Computed values

[r²SCAN+U+rVV10 shifted to the HSE06 gap] CoNpI6 (cobalt neptunium iodide) (No. 12): long-wavelength refractive index = 2.24, high-frequency dielectric constant = 5.02, refractive index at 589 nm = 2.54, birefringence in the long-wavelength limit = 0.120, Δn at 589 nm = 0.165, direct absorption edge (α = 1 μm⁻¹) = 2.08 eV
[r²SCAN] FrTcF8 (P4/nmm): density-of-states mass of conduction electrons = 19 m_0, effective DOS N_c (T = 300 K) = 2e+21 cm⁻³, energy offset of the second conduction band from the first = 0.00 eV, hole DOS effective mass = 44 m_0, effective valence band density of states (300 K) = 7.2e+21 cm⁻³, energy separation between the two highest valence bands = 0.00 eV